{"compound": "amorphous lanthanum aluminum zirconium oxide (Al/(La+Al+Zr) = 0.2, Zr/(La+Al+Zr) = 0.06)", "method": "r2SCAN+rVV10", "remark": "a learned potential made the glass", "density (d) [g/cm³]": 5.825, "E-modulus [GPa]": 84.7, "mean cation coordination number": 6.18, "average distance between bonded atoms [Å]": 2.368, "formation energy E_f [eV per atom]": -3.62}
{"compound": "amorphous Zr-Ni-Cu alloy (22 at.% Ni and 5 at.% Cu, balance Zr)", "method": "r²SCAN", "remark": "a learned potential made the glass", "density (d) [g/cm³]": 6.961, "average coordination number Z": 12.3, "average distance between bonded atoms [Å]": 3.047, "formation energy E_f [eV per atom]": -0.101}
{"compound": "a-Se-Ge-Ga (20 at.% Ge and 16 at.% Ga, balance Se)", "method": "r2SCAN+rVV10", "remark": "a learned potential made the glass", "density (d) [g/cm³]": 4.369, "E-modulus [GPa]": 22.7, "average coordination number Z": 2.88, "average distance between bonded atoms [Å]": 2.401, "formation energy E_f [eV per atom]": -0.354}
{"compound": "amorphous Sb35Ge13S36Se16", "method": "r2SCAN+rVV10", "remark": "a learned potential made the glass", "density (d) [g/cm³]": 4.410, "E-modulus [GPa]": 22.2, "average coordination number Z": 2.65, "average distance between bonded atoms [Å]": 2.516, "formation energy E_f [eV per atom]": -0.161}
{"compound": "amorphous silicon tantalum oxide (Ta/(Si+Ta) = 0.33)", "method": "a learned potential", "mass per unit volume [g/cm³]": 3.765, "atom density [atoms/nm³]": 63.36, "mean cation coordination number": 4.378}
{"compound": "a-As-Te-Sb-Se (27 at.% Te, 21 at.% Sb and 14 at.% Se, balance As)", "method": "r2SCAN+rVV10", "remark": "a learned potential made the glass", "density (d) [g/cm³]": 5.323, "E-modulus [GPa]": 20.2, "average coordination number Z": 2.68, "average distance between bonded atoms [Å]": 2.657, "formation energy E_f [eV per atom]": 0.0375}
{"compound": "a-SiAlBCaON (25.1 at.% Si, 6.3 at.% Al, 3.9 at.% B, 3.9 at.% Ca, 43.8 at.% O and 17 at.% N)", "method": "r2SCAN+rVV10", "remark": "a learned potential made the glass", "density (d) [g/cm³]": 2.733, "E-modulus [GPa]": 117, "mean cation coordination number": 4.19, "average distance between bonded atoms [Å]": 1.803, "formation energy E_f [eV per atom]": -2.43}
{"compound": "amorphous Ge11Si5Te63Se21", "method": "r2SCAN+rVV10", "remark": "a learned potential made the glass", "density (d) [g/cm³]": 5.075, "E-modulus [GPa]": 17.1, "average coordination number Z": 2.43, "average distance between bonded atoms [Å]": 2.621, "formation energy E_f [eV per atom]": -0.00728}